Within HSE06-D3(BJ)//r2SCAN+rVV10, the etch step (*Si)3SiBr + HF(g) → (*Si)3SiF + HBr(g) (HF replacing Br) on Br-Si(111) surface with each top Si atom singly terminated (simulation box with 1.15 nm² in-plane area) (remark: its k-points omit Γ, so the gap may be too wide) is found to have a bottom of the slab's unoccupied states relative to vacuum at the end of the step, with any evolved gas removed of -4.38 eV.